HSE06 predicts that the (101) surface of SrNi2Ge2 (I4/mmm) (11.5 Å film) has a near-Fermi-level density of states (DOS, window half-width ≈ 0.2 eV) of 0.437 states/eV per atom.

SCAN+rVV10 gives the (110) surface of VCo4Al5 (P4/mmm) (7.9 Å film) a near-Fermi-level density of states (DOS, window half-width ≈ 0.2 eV) of 0.642 states/eV per atom.

vdW-DF-C09 predicts that the (100) surface of LaHfNbN3 (P21/m) (16.7 Å film) has a near-Fermi-level density of states (DOS, window half-width ≈ 0.2 eV) of 0.379 states/eV per atom.

r2SCAN gives the (100) LaPdNiSb$_{2}$ surface (P4/nmm) (thickness t = 9.1 Å) a near-Fermi-level density of states (DOS, window half-width ≈ 0.2 eV) of 0.550 states/eV per atom.

PBEsol predicts that the (010) Fe$_{2}$HfSi$_{2}$ surface (Pbcm) (thickness t = 13.9 Å) (remark: doubtful) has a near-Fermi-level density of states (DOS, window half-width ≈ 0.2 eV) of 0.605 states/eV per atom, a degree of spin polarisation around E$_{F}$ of -2.42 % and a largest local magnetic moment (spin contribution) of 1.331 Bohr magnetons.

rev-vdW-DF2 gives a freestanding sheet of copper peroxide (CuO$_{2}$) (R$\bar{3}$m) (1-layer-thick film) a near-Fermi-level density of states (DOS, window half-width ≈ 0.2 eV) of 1.603 states/eV per atom.

HSE12s predicts that the (110) surface of Au2AgZn (P4/mmm) (8.3 Å film) (remark: doubtful) has a near-Fermi-level density of states (DOS, window half-width ≈ 0.2 eV) of 0.260 states/eV per atom.

optB86b-vdW predicts that a (100) film of Tc2P3 (about 10 Å thick) has a near-Fermi-level density of states (DOS, window half-width ≈ 0.2 eV) of 0.521 states/eV per atom.

PBEsol gives the (110) PdAgZnIn surface (F$\bar{4}$3m) (thickness t = 4.5 Å) a near-Fermi-level density of states (DOS, window half-width ≈ 0.2 eV) of 0.503 states/eV per atom.

r2SCAN+rVV10 predicts that the (110) surface of CoAg2Al2 (I4mm) (14.6 Å film) has a near-Fermi-level density of states (DOS, window half-width ≈ 0.2 eV) of 0.397 states/eV per atom, a degree of spin polarisation around E$_{F}$ of -13.18 % and a largest local magnetic moment (spin contribution) of 1.681 Bohr magnetons.

BEEF-vdW gives the (001) LuSn$_{2}$ surface (Cmcm) (thickness t = 6.4 Å) a near-Fermi-level density of states (DOS, window half-width ≈ 0.2 eV) of 0.767 states/eV per atom.

optB86b-vdW gives the (100) CaCoNiSi$_{2}$ surface (I$\bar{4}$m2) (thickness t = 7.7 Å) (remark: doubtful: the cells may differ in a second way, such as a distortion that only some of them made, so their differences needn't come from the stated change) a near-Fermi-level density of states (DOS, window half-width ≈ 0.2 eV) of 0.645 states/eV per atom.

vdW-DF3-opt1 predicts that Au$_{3}$Ag$_{2}$In$_{4}$ (P3m1) (remark: doubtful) has a near-Fermi-level density of states (DOS, window half-width ≈ 0.2 eV) of 0.350 states/eV per atom.

MS1 gives the (100) Pt$_{5}$Ag$_{6}$ surface (C2/m) (thickness t = 9.1 Å) a near-Fermi-level density of states (DOS, window half-width ≈ 0.2 eV) of 0.792 states/eV per atom.

BEEF-vdW predicts that the (010) ordered CdS$_{0.75}$Se$_{0.25}$ surface (C2/m) (thickness t = 5.8 Å) has a near-Fermi-level density of states (DOS, window half-width ≈ 0.2 eV) of 0.347 states/eV per atom.

HSEsol gives the (110) ordered W$_{0.5}$Mo$_{0.5}$Ge$_{2}$ surface (P4/mmm) (thickness t = 9.3 Å) a near-Fermi-level density of states (DOS, window half-width ≈ 0.2 eV) of 0.447 states/eV per atom.

HSE06 gives the (110) Fe$_{3}$Pt$_{2}$Ni surface (P4/mmm) (thickness t = 11.2 Å) a near-Fermi-level density of states (DOS, window half-width ≈ 0.2 eV) of 0.363 states/eV per atom, a degree of spin polarisation around E$_{F}$ of -30.45 % and a largest local magnetic moment (spin contribution) of 3.637 Bohr magnetons.

rVV10 gives a sheet of NbMoSe3Te (Pmn21) (3 layers) a near-Fermi-level density of states (DOS, window half-width ≈ 0.2 eV) of 0.856 states/eV per atom.

r2SCAN predicts that the (100) Ni$_{8}$In surface (I4/mmm) (thickness t = 7.6 Å) has a near-Fermi-level density of states (DOS, window half-width ≈ 0.2 eV) of 1.172 states/eV per atom, a degree of spin polarisation around E$_{F}$ of -68.67 % and a largest local magnetic moment (spin contribution) of 0.842 Bohr magnetons.

SOGGA predicts that YMn2PN (Cmcm) has a near-Fermi-level density of states (DOS, window half-width ≈ 0.2 eV) of 0.863 states/eV per atom, a degree of spin polarisation around E$_{F}$ of 19.61 % and a largest local magnetic moment (spin contribution) of 1.656 Bohr magnetons.

HSE06 gives the (001) surface of La2Sb (Pnma) (21.0 Å film) a near-Fermi-level density of states (DOS, window half-width ≈ 0.2 eV) of 0.884 states/eV per atom.

HSE06 predicts that the (11$\bar{2}$0) PdNi$_{2}$Si$_{4}$ surface (R$\bar{3}$m) (thickness t = 9.1 Å) has a near-Fermi-level density of states (DOS, window half-width ≈ 0.2 eV) of 0.231 states/eV per atom.

r2SCAN gives the (100) Ta$_{2}$RuPt surface (I4/mmm) (thickness t = 8.1 Å) a near-Fermi-level density of states (DOS, window half-width ≈ 0.2 eV) of 0.950 states/eV per atom.

r2SCAN+D3(BJ) predicts that a freestanding sheet of WReSSe$_{3}$ (Pmn2$_{1}$) (1-layer-thick film) (remark: doubtful: the cells may differ in a second way, such as a distortion that only some of them made, so their differences needn't come from the stated change) has a near-Fermi-level density of states (DOS, window half-width ≈ 0.2 eV) of 0.448 states/eV per atom.

HISS gives the (110) surface of PdAg8 (I4/mmm) (12.1 Å film) a near-Fermi-level density of states (DOS, window half-width ≈ 0.2 eV) of 0.191 states/eV per atom.

optPBE-vdW predicts that the (100) surface of Zr2Zn3 (Fdd2) (9.3 Å film) has a near-Fermi-level density of states (DOS, window half-width ≈ 0.2 eV) of 1.278 states/eV per atom.

PBEsol gives the (10$\bar{1}$0) YSc$_{2}$Al$_{6}$ surface (P6/mmm) (thickness t = 6.7 Å) (remark: doubtful) a near-Fermi-level density of states (DOS, window half-width ≈ 0.2 eV) of 0.720 states/eV per atom.

PBEsol predicts that the (100) β-bismuth ferrite surface (thickness t = 8.3 Å) (remark: not the ground state) has a near-Fermi-level density of states (DOS, window half-width ≈ 0.2 eV) of 0.505 states/eV per atom and a degree of spin polarisation around E$_{F}$ of -61.78 %.

optB86b-vdW predicts that the (001) V$_{3}$Cr$_{2}$ surface (I4/mmm) (thickness t = 14.5 Å) has a near-Fermi-level density of states (DOS, window half-width ≈ 0.2 eV) of 1.104 states/eV per atom.

HSE06 gives the (10$\bar{1}$0) ScHf$_{2}$N$_{3}$ surface (P$\bar{3}$m1) (thickness t = 8.2 Å) a near-Fermi-level density of states (DOS, window half-width ≈ 0.2 eV) of 0.287 states/eV per atom.

r2SCAN gives the (010) ordered Hf$_{0.25}$Ti$_{1.75}$N surface (Imm2) (thickness t = 10.4 Å) a near-Fermi-level density of states (DOS, window half-width ≈ 0.2 eV) of 0.681 states/eV per atom.

HSE06 predicts that Nb$_{2}$RhCo (P4/mmm) has a near-Fermi-level density of states (DOS, window half-width ≈ 0.2 eV) of 0.725 states/eV per atom.